Calculated properties

[rev-vdW-DF2] bare Ir(111), ordered monolayer of the amine C6H7N (R-NH2 → RNH2*, R = phenyl), 4.49 molecules per nm², 2 per cell (remark: not every molecule is bonded to the surface): average number of bonds to the surface = 0.5 per molecule, N(molecule)–Ir(surface) bond length = 2.19 Å